DFT results

r²SCAN predicts that Ti$_{4}$Fe$_{2}$As$_{3}$ (space group Amm2) has a ρ of 6.65 g cm⁻³, an energy relative to competing phases of 47 meV/atom, a cohesive energy of 4.83 eV/atom and a DOS at the Fermi level of 0.43 per eV per atom. r²SCAN+rVV10 predicts that BiBr$_{2}$F (space group Immm) has a ρ of 5.46 g cm⁻³, an energy relative to competing phases of 60 meV/atom and a cohesive energy of 2.97 eV/atom. r²SCAN predicts that Pd$_{3}$Sn$_{2}$P (space group Cmc2$_{1}$) has a ρ of 8.91 g cm⁻³, an energy relative to competing phases of 42 meV/atom, a cohesive energy of 4.15 eV/atom and a DOS at the Fermi level of 0.30 per eV per atom. r²SCAN predicts that B2 CoAl has a ρ of 6.27 g cm⁻³, an energy relative to competing phases of -98 meV/atom, a cohesive energy of 4.70 eV/atom and a DOS at the Fermi level of 0.18 per eV per atom. In the lab, it shows a density of 6.14 g/cm³ (B2, from lattice parameters). r²SCAN+rVV10 predicts that Ni3In (space group P63/mmc) has a ρ of 9.64 g cm⁻³, an energy relative to competing phases of 40 meV/atom, a cohesive energy of 4.41 eV/atom and a DOS at the Fermi level of 0.66 per eV per atom. r²SCAN+rVV10 gives AuAg₃Te₂ (space group I4₁32) a ρ of 9.23 g cm⁻³, an energy relative to competing phases of 2 meV/atom and a cohesive energy of 3.11 eV/atom. Experiment gives AuAg3Te2 (I4132) a density of 9.214 g/cm³ (petzite, cubic, 298 K, X-ray density). r²SCAN gives U$_{2}$Ru$_{6}$B (space group Fm$\bar{3}$m) a ρ of 13.69 g cm⁻³, an energy relative to competing phases of -61 meV/atom, a cohesive energy of 6.56 eV/atom and a DOS at the Fermi level of 0.58 per eV per atom. r²SCAN+U predicts that Li$_{2}$CuCo$_{2}$O$_{6}$ (space group C2/m) has a ρ of 4.89 g cm⁻³ and an energy relative to competing phases of 78 meV/atom.